compound  space group  system  theory  result
tetragonal CuO4Sr2Zn  P4/mmm  biaxial ε∥ = +1%, (001) plane  CHGNet 0.3.0 (machine-learned potential)  energy difference ΔE with respect to the unstrained lattice 1.582 meV/atom; mean biaxial stress (tension positive) 1.591 GPa
NbNi4Ga  C2/m  +2% biaxial strain in the (010) plane  r²SCAN  lattice constant a 8.436 Å; b lattice parameter 3.347 Å; cell length c 5.519 Å; ρ 8.955 g/cm³; average nearest-neighbor distance 2.520 Å; smallest first-neighbour distance of nickel 2.503 Å